At the HSE06 hybrid DFT level, MgCa<sub>4</sub>Se<sub>5</sub> (R-3m) shows a formation energy of -2.03 eV per atom.
According to WC, Al<sub>2</sub>GaScN<sub>4</sub> (P-42m) has a formation energy of -1.21 eV per atom.
At the PET-MAD-S 1.6 (machine-learned potential) level, BeMg<sub>3</sub>S<sub>2</sub>Se<sub>2</sub> (R3m) shows a formation energy of -1.35 eV per atom.
At the DFT-LDA level, quartz (SiO<sub>2</sub>) (P3<sub>2</sub>21) shows a formation energy of -3.16 eV per atom. When it is measured, the formation enthalpy is -910.94 kJ/mol, or -3.1471 eV/atom (alpha quartz).
At the DFT-LDA level, Zn<sub>3</sub>Hg<sub>2</sub>S<sub>5</sub> (R3m) (remark: doubtful: it includes the strain energy of another functional's geometry) shows a formation energy of -0.58 eV per atom.
According to BEEF-vdW, Sc<sub>5</sub>LaN<sub>6</sub> (P-3m1) has a formation energy of -1.71 eV per atom.
According to HSE06 hybrid DFT, GaNi<sub>2</sub>Mg (P4/mmm) has a formation energy of -0.35 eV per atom.
According to PET-OMat-S+D3(BJ) (machine-learned potential), InCuI<sub>4</sub> (I-4) has a formation energy of -0.66 eV per atom.
According to PET-MAD-S 1.6 (machine-learned potential), InCuAuZr (F-43m) has a formation energy of -0.37 eV per atom.
According to PET-MAD-S 1.6 (machine-learned potential), Cd<sub>5</sub>S<sub>3</sub>Se<sub>2</sub> (R3m) has a formation energy of -0.80 eV per atom.
At the r2SCAN+D3(BJ) level, SbAlO<sub>3</sub> (R3m) shows a formation energy of -2.28 eV per atom.
At the MS2 level, In<sub>2</sub>CdTe<sub>4</sub> (I4/m) (remark: doubtful: it includes the strain energy of another functional's geometry) shows a formation energy of -0.26 eV per atom.
At the DFT (PBEsol) level, Tl<sub>3</sub>AgP<sub>2</sub>Se<sub>2</sub> (P-4m2) shows a formation energy of 0.03 eV per atom.
According to DFT-LDA, GaAgSr<sub>2</sub> (Fm-3m) has a formation energy of -0.29 eV per atom.
According to r2SCAN meta-GGA, Sn<sub>2</sub>HgZnO<sub>6</sub> (R3) has a formation energy of -1.46 eV per atom.
According to r2SCAN+D3(BJ), ZrHfSe<sub>2</sub>Te<sub>2</sub> (C2/m) has a formation energy of -1.28 eV per atom.